Computed values

DFT (PBE) predicts that Hg4Cd4Se4Te3S (Imm2) has a formation energy per atom of -0.35 eV/atom.

DFT (PBEsol) predicts that CoNiSi4 (P4/nmm) has a formation energy per atom of -0.55 eV/atom.

DFT (PBEsol) predicts that Al4P3As (Pm) has a formation energy per atom of -0.53 eV/atom.

r²SCAN+D3(BJ)-ATM gives HfZr2TiO8 (I-4) a formation energy per atom of -3.66 eV/atom.

In experiments on LiAlO2 (P41212), the formation enthalpy is -1188.7 kJ/mol, or -3.0799 eV/atom (γ, 298.15 K, solution calorimetry). PBEsol+D3 gives γ-LiAlO2 (remark: doubtful: it includes the strain energy of another functional's geometry) a formation energy per atom of -2.80 eV/atom.

DFT (LDA) gives LuScO3 (P3m1) a formation energy per atom of -3.98 eV/atom.

DFT (PBEsol) predicts that InGaAl2O6 (Cm) has a formation energy per atom of -2.41 eV/atom.

PBE+D3 predicts that SiGe3O8 (C2) (remark: doubtful: it includes the strain energy of another functional's geometry) has a formation energy per atom of -1.91 eV/atom.

DFT (PBEsol) gives Sc2PdCdZn2 (Amm2) a formation energy per atom of -0.47 eV/atom.

revPBE predicts that Ba2YTaO6 (Fm-3m) (remark: doubtful: it includes the strain energy of another functional's geometry) has a formation energy per atom of -2.99 eV/atom.

DFT (LDA) gives ScVGe4 (F222) (remark: doubtful: it includes the strain energy of another functional's geometry) a formation energy per atom of -0.36 eV/atom.

MACE-MPA-0 (machine-learned potential) gives 1T-PtSe2 (P-3m1) (remark: doubtful: it includes the strain energy of another functional's geometry) a formation energy per atom of -0.35 eV/atom.

rVV10 gives SrInCdSb2 (P3m1) a formation energy per atom of -0.42 eV/atom.

PET-OMAD-S (machine-learned potential) predicts that Ga2InPAs2 (I-4m2) has a formation energy per atom of -0.27 eV/atom.

In the lab, ZrO2 (phase not stated) shows a formation enthalpy of -1100.6 kJ/mol, or -3.8023 eV/atom (298 K). DFT (PBE) gives ZrO2 (P42/nmc) (remark: doubtful: it includes the strain energy of another functional's geometry) a formation energy per atom of -3.44 eV/atom.

DFT (PBEsol) gives Cd3Hg3S2Se4 (P3m1) a formation energy per atom of -0.38 eV/atom.